First-principles data

## half-Heusler LiMgSb [F-43m], interstitial H
r²SCAN+rVV10 results
single-atom hydrogen binding energy in the host: -1.81 eV
relaxation volume of one H interstitial: 7.3 Å3
net cell magnetic moment change ΔM for one added H atom: 0.00 μ_B

## NiP₂ [Pbca, no. 61], hydrogen interstitial defect
r²SCAN results
single-atom hydrogen binding energy in the host: -1.08 eV
relaxation volume of one H interstitial: 5.9 Å3
net cell magnetic moment change ΔM for one added H atom: 0.00 μ_B

## RbNaCdTe2 [Cmc21], interstitial H
r²SCAN+rVV10 results
single-atom hydrogen binding energy in the host: -1.75 eV
relaxation volume of one H interstitial: 10.0 Å3
net cell magnetic moment change ΔM for one added H atom: 1 μ_B

## gamma-Nb₄N₃, hydrogen interstitial defect
r²SCAN results
remark: in a cell of 14 atoms
single-atom hydrogen binding energy in the host: 0.38 eV
relaxation volume of one H interstitial: 0.6 Å3

## Rh5Cd2SiB2 [Pmc21], interstitial H
r²SCAN results
single-atom hydrogen binding energy in the host: -0.04 eV
relaxation volume of one H interstitial: 3.3 Å3
net cell magnetic moment change ΔM for one added H atom: 0.00 μ_B

## Pd₂YP₂ [I4/mmm, no. 139], hydrogen interstitial defect
r²SCAN results
single-atom hydrogen binding energy in the host: -1.01 eV
relaxation volume of one H interstitial: 9.9 Å3
net cell magnetic moment change ΔM for one added H atom: 0.00 μ_B

## Ni8GaAl [P63/mmc], interstitial H
r²SCAN results
single-atom hydrogen binding energy in the host: 0.17 eV
relaxation volume of one H interstitial: 2.0 Å3
net cell magnetic moment change ΔM for one added H atom: -1.1 μ_B
loss of net moment upon insertion of a single hydrogen atom: 1.10 μ_B

## Ni₆CoGe [Fm-3m, no. 225], hydrogen interstitial defect
r²SCAN results
single-atom hydrogen binding energy in the host: -0.02 eV
relaxation volume of one H interstitial: 2.2 Å3
net cell magnetic moment change ΔM for one added H atom: -0.52 μ_B
loss of net moment upon insertion of a single hydrogen atom: 0.52 μ_B